Computed values

Formula, Symmetry, System, Functional, Remark, Atomic volume [Å3/atom]
Zr2Au2GaAl, P-6m2, -, PBEsol, -, 17.8
Rb2HI, P4/mmm, -, PET-OMAD-S (machine-learned potential), -, 42.0
BeZnSeTe, P3m1, -, PBEsol, -, 22.2
ScInN2, R-3m, -, optB88-vdW, -, 12.3
ScAl2CNO, R-3m, -1.5% [11-20] uniaxial strain, r2SCAN+rVV10, -, 11.0
Sr3SSe2, P-3m1, -, rSCAN, -, 29.7
Cu2Au2Ag, C2/c, "biaxial ε∥ = +0.75%, (001) plane", PET-OMat-S (machine-learned potential), -, 15.7
ZnCrF6, R-3, +2.4% [0001] uniaxial strain, LDA+U, doubtful: the cell isn't fully relaxed, 10.8